DFT results

monoclinic Nb₂W₆Mo₃ in C2/m by r2SCAN => permittivity at 633 nm (ε1) -2.5, permittivity at 633 nm (ε2) 27
monoclinic ZrAuZn₁₁ in C2/m by r2SCAN => permittivity at 633 nm (ε1) -0.54, permittivity at 633 nm (ε2) 25
CaAgIn5 in P4/mmm by r2SCAN => permittivity at 633 nm (ε1) -22, permittivity at 633 nm (ε2) 19
orthorhombic CaPdAl₂ in Cmcm by r2SCAN => permittivity at 633 nm (ε1) -2.9, permittivity at 633 nm (ε2) 12
tetragonal Sc₅Ni₂Te in I4/mcm by r2SCAN => permittivity at 633 nm (ε1) -0.60, permittivity at 633 nm (ε2) 15
rhombohedral YbAu₃Ga₇ in R3̄c by r2SCAN => permittivity at 633 nm (ε1) -9.1, permittivity at 633 nm (ε2) 35
tetragonal BaCuSb₂ in P4/nmm by r²SCAN+rVV10 => permittivity at 633 nm (ε1) 1.8, permittivity at 633 nm (ε2) 3.5
orthorhombic La₂AuZn₃ in Pmm2 by r2SCAN => permittivity at 633 nm (ε1) -8.4, permittivity at 633 nm (ε2) 13